Computed values

Task: estimate the DFT-PBEsol result for Sn at the Si position (Sn<sub>Si</sub>) (10-fold site) in tetragonal Ce<sub>5</sub>Si<sub>3</sub> in I4/mcm, #140 (1 out of 12).
Answer: lattice parameter a 7.685 Å, c lattice constant 12.64 Å, mean dopant-site bond length (CN = 10) 3.187 Å and ΔV/V (per-atom volumes) 1.826 %

Q: What does DFT-PBEsol give for Pd substituting for Ni (next to 8 Fe and 4 Ni) in Fe3PtNi3 in I4mm (1 in 15)?
A: The lattice parameter a is 2.567 Å, the c lattice constant is 24.88 Å, the mean dopant-site bond length (CN = 12) is 2.570 Å and the ΔV/V (per-atom volumes) is 1.210 %.

Q: What does DFT-PBEsol give for Fe at the Pd position (Fe<sub>Pd</sub>) (site 2 of 3) in rhombohedral RhPd<sub>3</sub>Te<sub>6</sub> in R3, #146 (1 out of 12)?
A: The lattice parameter a is 7.054 Å, the c lattice constant is 16.05 Å, the mean dopant-site bond length (CN = 7) is 2.653 Å and the ΔV/V (per-atom volumes) is -0.874 %.

Task: estimate the DFT-r2SCAN result for rhombohedral Ge<sub>7</sub>Si<sub>4</sub>C<sub>3</sub> in R3m, #160.
Answer: lattice parameter a 3.639 Å and c lattice constant 62.90 Å